rev-vdW-DF2 on r2SCAN+rVV10 geometries run on one H₂S molecule on free-standing 1L h-BN with a double-ring V10 pore, its 8 pore-edge atoms each carrying one H, after relaxation the defect differs on its two sides, one called upper (remark: r2SCAN+rVV10 missed its lab check on the few such cases measured; partly strain, at r2SCAN+rVV10's lattice constant) finished: energy relative to the free gas (at the transition state for passing through) = 0.188 eV, barrier to pass through the sheet from its physisorption well on the upper side = 0.44 eV
RPBE-D3(0) on r2SCAN+rVV10 geometries run on one Ne atom on freestanding graphene bearing a divacancy whose 4 pore-rim carbon atoms have been exchanged for N (remark: r2SCAN+rVV10 missed its lab check on the few such cases measured; partly strain, at r2SCAN+rVV10's lattice constant) finished: energy relative to the free gas (at the transition state for passing through) = 3.26 eV, barrier to pass through the sheet from its physisorption well = 3.31 eV